Simulation summary

O dangling bond (backed by one Si) with added CH3 near the interface of SiO2 on the polar faces of 4H-SiC, 3.3 Å into the a-SiO2 from interface 1, (0001) Si face of 4H-SiC in contact with SiO2 / TASK (remark: one site in one model; shallow levels aren't counted; a lower structure may be missing) / stable charge with the Fermi level at the VBM of 4H-SiC: 2 e / stable charge with the Fermi level at the CBM of 4H-SiC: 0.00 e
Si-for-C substitution in the near-interface region of the Al2O3/4H-SiC(0001) stack, interface 2: Al2O3 on the (000-1) C-polar face of 4H-SiC, site 5.8 Å into the 4H-SiC, 4 Si neighbours / HISS (remark: one site in one model; shallow levels aren't counted) / stable charge with the Fermi level at the VBM of 4H-SiC: 1 e / stable charge with the Fermi level at the CBM of 4H-SiC: 0.00 e